crystal; system; theory; remark; result
amorphous Si3N4 with 4.3 NH2 and 4.3 NH per nm², carrying the product of N-H* + Ru(C6H6)(chd) → N-Ru(C6H6)(chd·H)*; reaction Ru(C6H6)(chd·H)* + H2 → RuH(C6H6)(chd·H)* + H* (with that H on an atom that held the fragment), supercell area of 1.16 nm²; ωB97M-V//r2SCAN+rVV10; "not checked against measurements; a lower path may exist; its edge-sharing tetrahedra may be unusually reactive; one patch of a glass that a learned potential made; the precursor's own reaction is doubtful; the slab has a lower form"; "activation barrier (from the adsorbed state) 0.56 eV; transition-state energy (relative to the separated reactants) 0.42 eV; largest barrier from a minimum on the path itself 0.91 eV"
TaH3 adsorbed on Si-terminated TaSi2(10-12); -; r2SCAN+rVV10//rev-vdW-DF2; "the same calculation in rev-vdW-DF2 missed its lab check; the surface itself rearranges"; formation energy (against Ta(s) and H2(g)) -0.72 eV
substitutional nitrogen (N_O) with additional fluorine near the a-Al₂O₃/a-InGaZnO₄ heterointerface; at a depth of 0.2 Å in amorphous InGaZnO₄ from interface 1; HSE; "one site in one model; this method missed its lab check"; isotropic N-14 hyperfine coupling of the atom with the most spin (charge state +1) 42.1 MHz
wurtzite GaN; vacant Ga site, charge -2, spin 1/2, about Cs symmetry, nucleus: N with 3 Ga at 1.92 to 1.93 Å, with the most spin; HSE; -; net p spin on the atom (in its PAW sphere) 0.543 electrons
near-interfacial V_O defect with one H atom added, a-Al₂O₃ on a-InGa₃Zn₂O₈; at a depth of 5.2 Å in amorphous Al₂O₃ from interface 1; r²SCAN; "one site in one model; not checked against measurements"; binding energy (positive if bound) relative to a free H atom (charge +1 before and after) 3.98 eV
the reactant complex of the gas-phase abstraction Ir(MeCp)(chd) + CH3 → Ir(cyclo[C(CH2)CHCHCHCH])(chd) + CH4; "doublet; chd: 1,3-cyclohexadiene"; PW6B95-D3(BJ)//ωB97X-D3(BJ); not checked against measurements; enthalpy at 298 K relative to the separated reactants -3.3 kJ/mol
undercoordinated In with one dangling bond, two bonds to P and one to O near the interface of HfO₂-capped, In-terminated InP(001); 0.9 Å into the InP from interface 2, the lower cation-terminated (001) face of InP against HfO2, total charge +1, reaction: In-H + H on an anion → bare In + H2; HISS; "one path at one site in one model; not checked against measurements"; "energy of the initial state relative to the neutral dangling bond alone, H2 in the gas and a hole at the valence edge of InP -1.54 eV; energy of the transition state relative to the neutral dangling bond alone, H2 in the gas and a hole at the valence edge of InP -1.42 eV; energy of the final state relative to the neutral dangling bond alone, H2 in the gas and a hole at the valence edge of InP -2.21 eV"
gas-phase ion-pair formation e⁻ + InH2(SMe) → InH2⁺ + SMe⁻ + e⁻; -; ωB97M-V//ωB97X-D3(BJ); not checked against measurements; thermochemical threshold energy at 0 K 7.97 eV